DFT results

crystal  case  method  remark  minimum Co-O distance to the leaving ligand in the reactant [Å]  maximum Co-O distance to the leaving ligand in the reactant [Å]  total Mayer-Wiberg bond order to the leaving ligand  compliance-based force constant of the bond that breaks [N/m]  Bader fragment charge of the leaving ligand before dissociation [e]  unrelaxed electronic dissociation energy [kJ mol⁻¹]
gas-phase reaction Co(mmp)3 → Co(mmp)2 + mmp  mmp: 1-methoxy-2-methyl-2-propoxo  PBE0-D3(BJ)  a ground state's spin is unsure  1.767  3.384  0.73  330  -0.54  277